First-principles data

Formula	Space group	Method	Result	lab value
NiNb2O6	P321	HSE06	computed lowest direct bandgap 3.97 eV	NiNb2O6 (columbite-type orthorhombic, Pbcn): band gap 2.2 eV
TlCeO(PO4)	C2/c	HSE06	computed lowest direct bandgap 3.00 eV; computed energy gap including spin-orbit interaction 2.90 eV; computed lowest direct bandgap including spin-orbit interaction 2.90 eV	-
tetragonal Ra2TiTaO6 (radium titanium tantalum oxide)	I4/mmm, tetragonal	r2SCAN+U	computed lowest direct bandgap 1.04 eV; computed energy gap including spin-orbit interaction 0.95 eV	-
orthorhombic Fr5NbO4F2	Amm2, orthorhombic	HSE06	computed lowest direct bandgap 4.54 eV; computed energy gap including spin-orbit interaction 4.48 eV; computed lowest direct bandgap including spin-orbit interaction 4.48 eV	-
trigonal AgZnScCl6 (silver zinc scandium chloride)	P-31c, trigonal	HSE06	computed lowest direct bandgap 4.45 eV; computed energy gap including spin-orbit interaction 4.40 eV	-
orthorhombic GeI3Br	Pmn21, orthorhombic	r2SCAN+rVV10	computed lowest direct bandgap 1.85 eV; computed energy gap including spin-orbit interaction 1.72 eV	-
trigonal Fr3Bi2Cl9 (francium bismuth chloride)	P-3m1, trigonal	HSE06	computed lowest direct bandgap 3.87 eV; computed energy gap including spin-orbit interaction 2.76 eV; computed lowest direct bandgap including spin-orbit interaction 2.89 eV	-
monoclinic C2H9Cl2NNiO4	P21, monoclinic	HSE06	computed lowest direct bandgap 5.53 eV	-